First-principles data

compound & symmetry & method & remark & computed band gap [eV] \\
\hline
trigonal TlIr(SO$_4$)$_2$ & P-3, trigonal & HSE06 & - & 4.3 \\
tetragonal Sr$_5$Bi$_3$F & I4/mcm, tetragonal & r2SCAN+rVV10 & - & 0.5 \\
monoclinic CaAc$_2$ZrO$_6$ & P2$_1$/c, monoclinic & HSE06 & - & 6.1 \\
monoclinic Rb$_3$HgF$_6$ & P2$_1$/c, monoclinic & HSE06 & - & 1.6 \\
triclinic BaAg$_2$SiTe$_3$Se & P1, triclinic & r2SCAN+rVV10 & - & 0.1 \\
Li2ZnSiO4 & Pmn21 & HSE06 & - & 5.9 \\
rhombohedral Cs$_4$NdPm$_3$Se$_8$ & R-3m, rhombohedral & r2SCAN+rVV10 & 4f levels left out & 2.1 \\
tetragonal BaPd$_4$SnP$_2$ & P4/mmm, tetragonal & r2SCAN & - & 0.0 \\